Computed values

[SOGGA] Ga₂Al₂P₃Sb (P3m1, No. 156), germanium at the aluminum position (next to 3 P and 1 Sb), with 12.5% germanium (remark: doubtful): total spin magnetic moment of the cell = 0.206 Bohr magnetons, maximum local spin moment = 0.029 Bohr magnetons
[MS1] (1 1 0)-oriented MgHfNi₂Bi₂ surface (I4̄2d, No. 122), 6.5 Å thick film (remark: doubtful): work function Φ = 4.05 eV
[SevenNet-l3i5 (machine-learned potential)] stannite Cu2ZnGeS4 (I-42m), Fe substituting for Ge, 1 in 4: ΔE_sub = 0.29 eV
[DFT-LDA] Na₃Ag₂AuC₆ (C2/m, No. 12): NaAgC₂–NaAuC₂ mixing energy (P4/mmm endmembers as reference) = -1.911 meV/atom
[r2SCAN+SOC] (0 1 0)-oriented Sc₂Te₃ surface (Immm, No. 71), 11.5 Å thick film (remark: doubtful: it includes the strain energy of another functional's geometry): surface energy γ = 0.28 J/m2
[HSE06 hybrid DFT] (0 0 1)-oriented Pd₈AuSn₂ surface (Immm, No. 71), 12.0 Å thick film: work function Φ = 4.77 eV
[optB88-vdW] (0 1 0)-oriented pyrite-type PdSe₂ surface, 15.0 Å thick film (remark: doubtful: it includes the strain energy of another functional's geometry): surface energy γ = 0.32 J/m2
[r2SCAN meta-GGA] (1 1 0)-oriented RhNiCu₄ surface (P4/mmm, No. 123), 3.6 Å thick film (remark: doubtful): work function Φ = 4.77 eV